A sheet of TaMoTe4 was studied in LDA, where its E_vac − EF equals 5.20 eV.
A freestanding sheet of tantalum(IV) sulfide (TaS2) (both in-plane lattice constants changed by +0.75%) was studied in r²SCAN, where its E_vac − EF equals 5.15 eV.
Within WC, a freestanding sheet of titanium(IV) selenide (TiSe2) is found to have an E_vac − EF of 5.42 eV.
Within GGA-PBEsol, a freestanding sheet of Sn2CrWTe6 (using the Ge2CrWTe6 cell parameters) is found to have an E_vac − EF of 4.45 eV.
Within r2SCAN+rVV10, a freestanding sheet of PbSnSe3 (remark: doubtful) is found to have an E_vac − EF of 6.07 eV.
A sheet of Ta3Se2S4 was studied in GGA-PBEsol, where its E_vac − EF equals 5.76 eV.
Within GGA-PBE, a sheet of MoZrSe2Te2 (remark: doubtful) is found to have an E_vac − EF of 5.03 eV.
A freestanding sheet of ReSTe was studied in GGA-PBE (remark: doubtful), where its E_vac − EF equals 3.82 eV.
A sheet of ZrCl (+0.8% biaxial strain in its plane) was studied in r²SCAN (remark: doubtful), where its E_vac − EF equals 3.70 eV.
A freestanding sheet of ReMoO6 was studied in r²SCAN (remark: doubtful), where its E_vac − EF equals 6.04 eV.
Within r²SCAN, a freestanding sheet of NbWSe4 is found to have an E_vac − EF of 5.50 eV.
A sheet of CrTe2 was studied in GGA-PBE (remark: not the ground state), where its E_vac − EF equals 5.03 eV.
A freestanding sheet of HfSnS2Se2 was studied in GGA-PBEsol, where its E_vac − EF equals 5.87 eV.
A freestanding sheet of MoSnS2Te2 (using the MoReS2Te2 cell parameters) was studied in PBE+rVV10L (remark: doubtful), where its E_vac − EF equals 4.44 eV.
Within GGA-PBEsol, a freestanding sheet of HfVSe2Te2 (εxx = +2%, other strain components zero, x ∥ shortest lattice vector) (remark: doubtful) is found to have an E_vac − EF of 5.26 eV.
Within GGA-PBE, a sheet of HfZrSe2Te2 is found to have an E_vac − EF of 4.94 eV.